* amorphous InGaZnO4, Zn atom (neighbours O at 1.89, 1.89 and 1.98 Å; H at 1.70 Å; nearest metal Ga at 3.12 Å; 1.7 Å from the defect) at interstitial H (charge 0; as H on metal; nearest metals Zn at 1.7 Å, Zn at 1.7 Å, Ga at 3.1 Å, Ga at 3.2 Å and Zn at 3.4 Å): r2SCAN (remark: a learned potential made the glass; the structure isn't a minimum in HSE06; the isotropic part lacks core polarization; this form is never the stable one in HSE06) zinc-67 isotropic hyperfine constant -34.3 MHz, ⁶⁷Zn hyperfine principal value (smallest in magnitude) -17.2 MHz, principal ⁶⁷Zn hyperfine coupling constant of intermediate magnitude -39.7 MHz, ⁶⁷Zn hyperfine tensor eigenvalue of greatest magnitude -46.0 MHz
* a-In–Ga–Zn–O with cation ratio In:Ga:Zn = 5:1:6, Zn atom (neighbours O at 1.96, 1.99, 2.08 and 2.17 Å; H at 1.68 Å; nearest metal In at 2.96 Å; 1.68 Å from the defect) at interstitial H (charge 0; as H on metal; nearest metals Zn at 1.7 Å, Zn at 2.0 Å, Zn at 2.5 Å, In at 2.6 Å and Zn at 3.0 Å): LAK on r²SCAN geometries (remark: a learned potential made the glass; the structure isn't a minimum in HSE06; the isotropic part lacks core polarization; this form is never the stable one in HSE06) zinc-67 isotropic hyperfine constant -38.5 MHz, ⁶⁷Zn hyperfine principal value (smallest in magnitude) -18.8 MHz, principal ⁶⁷Zn hyperfine coupling constant of intermediate magnitude -44.3 MHz, ⁶⁷Zn hyperfine tensor eigenvalue of greatest magnitude -52.3 MHz
* amorphous GaZnO_x (Ga/Zn = 1/2), Zn atom (neighbours O at 1.91, 1.91, 1.99 and 2.13 Å; H at 1.87 Å; nearest metal Zn at 2.98 Å; 1.87 Å from the defect) at interstitial H (charge 0; as H on metal; nearest metals Zn at 1.7 Å, Zn at 1.8 Å, Zn at 1.9 Å, Zn at 2.8 Å and Zn at 3.5 Å): LAK on r²SCAN geometries (remark: a learned potential made the glass; the structure isn't a minimum in HSE06; the isotropic part lacks core polarization; this form is never the stable one in HSE06) zinc-67 isotropic hyperfine constant -18.2 MHz, ⁶⁷Zn hyperfine principal value (smallest in magnitude) -7.7 MHz, principal ⁶⁷Zn hyperfine coupling constant of intermediate magnitude -18.7 MHz, ⁶⁷Zn hyperfine tensor eigenvalue of greatest magnitude -28.3 MHz
* a-In–Ga–Zn–O with cation ratio In:Ga:Zn = 1:3:6, Zn atom (neighbours O at 1.96, 2.00, 2.12 and 2.16 Å; H at 1.72 Å; nearest metal Zn at 3.16 Å; 1.72 Å from the defect) at interstitial H (charge 0; as H on metal; nearest metals Zn at 1.7 Å, Zn at 1.7 Å, Ga at 2.5 Å, Zn at 2.9 Å and In at 3.4 Å): LAK on r²SCAN geometries (remark: a learned potential made the glass; the structure isn't a minimum in HSE06; the isotropic part lacks core polarization; this form is never the stable one in HSE06) zinc-67 isotropic hyperfine constant -12.6 MHz, ⁶⁷Zn hyperfine principal value (smallest in magnitude) 5.0 MHz, principal ⁶⁷Zn hyperfine coupling constant of intermediate magnitude -16.3 MHz, ⁶⁷Zn hyperfine tensor eigenvalue of greatest magnitude -26.5 MHz